Calculated properties

oxygen-vacancy–sulfur complex near the amorphous SiO2/amorphous InGaZnO4 interface (model no. 2) (1.3 Å into the amorphous InGaZnO4 from interface 2) was studied in TASK (remark: one site in one model; a metastable level in HSE06; the glass itself may hold the carrier; includes a wider rearrangement of the stack; its depth differs with its charge; the same calculation in HSE06 missed its lab check), where its +3/+2 CTL referenced to the VBM of amorphous InGaZnO4 equals 0.12 eV and its +2/+1 CTL referenced to the VBM of amorphous InGaZnO4 equals 1.85 eV.
N_O with added F near the a-Al2O3/a-InGaZnO4 interface (0.2 Å into the amorphous InGaZnO4 from interface 1) was studied in DFT-HSE06 (remark: one site in one model; a metastable level; the glass itself may hold the carrier; includes a wider rearrangement of the stack; this method missed its lab check), where its +2/+1 CTL referenced to the VBM of amorphous InGaZnO4 equals 2.39 eV.